DFT results

We ran DFT-r2SCAN on a Zn atom (bonded to 4 O; to 5 O without the defect; 2.47 Å from the defect) at an O vacancy holding one H (charge +1; as H on metal; the missing O was bonded to 2 Ga and 2 Zn; nearest metals Ga at 1.9 Å, Zn at 2.1 Å, Zn at 2.5 Å, Ga at 3.0 Å and Zn at 3.1 Å) in amorphous indium gallium zinc oxide with an atomic ratio of In:Ga:Zn = 1:3:6 (remark: such values missed their lab check; a learned potential made the glass) and found that its ⁶⁷Zn quadrupolar coupling constant C_Q is 41.4 MHz and its electric field gradient asymmetry parameter is 0.16.
We ran LAK on r2SCAN geometries on a Zn atom (bonded to 4 O at 1.91 to 2.03 Å) in amorphous InGaZnO4 (cooled at 3 K/ps) (defect-free, quenched sample 7) (remark: such values missed their lab check; a learned potential made the glass) and found that its ⁶⁷Zn quadrupolar coupling constant C_Q is 17.2 MHz.
When a Zn atom (bonded to 5 O at 2.01 to 2.33 Å) in amorphous indium gallium zinc oxide with an atomic ratio of In:Ga:Zn = 4:2:3 (sample 3, generated by quenching, no defect introduced) is calculated with LAK on r2SCAN geometries (remark: such values missed their lab check; a learned potential made the glass), the ⁶⁷Zn quadrupolar coupling constant C_Q is 36.7 MHz.
We ran DFT-r2SCAN on a Zn atom (neighbours O at 2.04, 2.05, 2.17, 2.27 and 2.39 Å; H at 1.82 Å; nearest metal In at 3.10 Å; 1.82 Å from the defect) at interstitial H (charge -1; as H on metal; nearest metals Zn at 1.8 Å, In at 1.9 Å, Zn at 2.9 Å, Ga at 3.0 Å and Zn at 3.2 Å) in amorphous indium gallium zinc oxide with an atomic ratio of In:Ga:Zn = 1:1:2 (remark: such values missed their lab check; a learned potential made the glass; usually not the lowest form at this charge; the sign means little, as η is near 1) and found that its ⁶⁷Zn quadrupolar coupling constant C_Q is -11.4 MHz and its electric field gradient asymmetry parameter is 0.90.